Computed values

rock-salt ZrC (Fm-3m), C 1s core level, reference: graphite, in space group 194
functional: r²SCAN
core-level binding energy referenced to the Fermi level: 281.38 eV
core-electron binding energy shift (ΔCEBE): -3.02 eV
initial-state CLS: -1.67 eV
final-state contribution to the CLS: -1.35 eV

Y5Ge3 (No. 193), Y 3d, reference: yttrium, in space group 194
functional: r²SCAN
core-level binding energy referenced to the Fermi level: 155.99 eV
core-electron binding energy shift (ΔCEBE): 0.19 eV
initial-state CLS: 0.08 eV
final-state contribution to the CLS: 0.11 eV

Pd3Zn2Al (No. 164), Zn 2p, reference: zinc, in space group 194
functional: r²SCAN
core-level binding energy referenced to the Fermi level: 1021.48 eV
core-electron binding energy shift (ΔCEBE): -0.32 eV
initial-state CLS: -0.52 eV
final-state contribution to the CLS: 0.20 eV

Pd8Al21 (I41/a), Al 2p core level, reference: aluminium, in space group 225
functional: r²SCAN
core-level binding energy referenced to the Fermi level: 72.93 eV
core-electron binding energy shift (ΔCEBE): 0.23 eV
initial-state CLS: 0.12 eV
final-state contribution to the CLS: 0.11 eV

Ca3Co7B2 (No. 166), Ca 2p, reference: calcium, in space group 225
functional: r²SCAN
core-level binding energy referenced to the Fermi level: 344.40 eV
core-electron binding energy shift (ΔCEBE): -1.80 eV
initial-state CLS: -2.24 eV
final-state contribution to the CLS: 0.44 eV

PdSn3 (No. 64), Sn 3d, reference: white tin, in space group 141
functional: r²SCAN
core-level binding energy referenced to the Fermi level: 485.14 eV
core-electron binding energy shift (ΔCEBE): 0.24 eV
initial-state CLS: 0.17 eV
final-state contribution to the CLS: 0.07 eV

o-Fe3B, Fe 2p, reference: LaFePO, in space group 129
functional: r²SCAN
core-level binding energy referenced to the Fermi level: 707.49 eV
core-electron binding energy shift (ΔCEBE): 0.69 eV
initial-state CLS: 0.52 eV
final-state contribution to the CLS: 0.17 eV

Fe2Al3Si (No. 227), Al 2p, reference: aluminium, in space group 225
functional: r²SCAN
core-level binding energy referenced to the Fermi level: 72.71 eV
core-electron binding energy shift (ΔCEBE): 0.01 eV
initial-state CLS: -0.31 eV
final-state contribution to the CLS: 0.31 eV